Computed values

According to rev-vdW-DF2//r2SCAN+rVV10, the reaction AlI2* + F* + SiI4(g) → AlI3* + SiFI3(g) at a top Al atom (originally bonded to 6 F) on α-AlF3(01-12) at its sixfold site (1.92 nm² cell) (remark: not checked against measurements; a state may be metastable) has a reaction energy of the ligand's uptake of 1.44 eV.

At the rev-vdW-DF2//r2SCAN+rVV10 level, the reaction Hf* + CH3CN(g) → Hf(CH3CN)* at a top Hf atom (originally bonded to 6 F; already out on the surface, 6.3 Å from its lattice site) on fluorinated monoclinic HfO2(-111), with 18.3 F per nm² (in a rebuilt form of the surface, 1.31 nm² cell) (remark: not checked against measurements; the surface has many rebuilt forms, and lower ones may exist; the surface is metastable, as it has a lower form) shows a reaction energy of the ligand's uptake of -0.96 eV.

According to RPBE//r2SCAN+rVV10, the reaction Ga(C2H5)2* + F* + Zn(C2H5)2(g) → Ga(C2H5)3* + ZnF(C2H5)(g) at the added Ga atom (originally bonded to 6 F) on GaF3(01-12) plus one GaF3 unit (2.01 nm² cell) (remark: not checked against measurements; a state may be metastable) has a reaction energy of the ligand's uptake of 0.84 eV.

At the rev-vdW-DF2//r2SCAN+rVV10 level, the reaction Zr(Me2amd)* + F* + H(Me2amd)(g) → Zr(Me2amd)2* + HF(g) (Me2amd = N,N'-dimethylacetamidinate) at a top Zr atom (originally bonded to 6 F) on β-ZrF4(-111) slab (1.80 nm² cell) (remark: not checked against measurements) shows a reaction energy of the ligand's uptake of 1.10 eV.

At the HSE06-D3(BJ)//r2SCAN+rVV10 level, the reaction Si(hfac)* + Hhfac(g) → Si(hfac)2* + H* (on O) at a top Si atom (originally bonded to 4 O) on amorphous SiO2 (1.4 free OH per nm²) (1.45 nm² cell) (remark: not checked against measurements; a state may be metastable; another Si also takes a fifth neighbour, which the equation doesn't show; crowded by its periodic images; one patch of a glass that a learned potential made; the site is in a strained three-membered ring; the surface is metastable, as it has a lower form) shows a reaction energy of the ligand's uptake of -0.79 eV.

According to ωB97M-V//r2SCAN+rVV10, the reaction Sc(PMe3)* + PMe3(g) → Sc(PMe3)2* at a top Sc atom (originally bonded to 6 F) on ScF3(100) (6-fold coordinated site) (1.62 nm² cell) (remark: not checked against measurements; a state may be metastable) has a reaction energy of the ligand's uptake of 0.02 eV.

According to ωB97M-V//r2SCAN+rVV10, the reaction Mn(OH)* + Cl* + H2O(g) → Mn(OH)2* + HCl(g) at a top Mn atom (originally bonded to 5 Cl) on (10-14) MnCl2 surface (1.58 nm² cell) (remark: not checked against measurements) has a reaction energy of the ligand's uptake of 0.50 eV.

At the ωB97M-V//r2SCAN+rVV10 level, the reaction Zr(acnac)2* + F* + Hacnac(g) → Zr(acnac)3* + HF(g) (acnac = 4-iminopent-2-en-2-olate) at the added Zr atom (originally bonded to 6 F) on β-ZrF4(100) with one added ZrF4 unit (1.54 nm² cell) (remark: not checked against measurements; a state may be metastable) shows a reaction energy of the ligand's uptake of 0.19 eV.